Simulation summary

Within DFT (PBE), the (11-20) surface of Li2TaSbO6 (space group R-3) (7.8 Å film) is found to have an E_surf of 1.29 J/m^2.

Within MACE-MPA-0 (machine-learned potential), the (001) face of MnAs (manganese arsenide) (space group Pnma) (8.9 Å thick film) is found to have an E_surf of 0.98 J/m^2.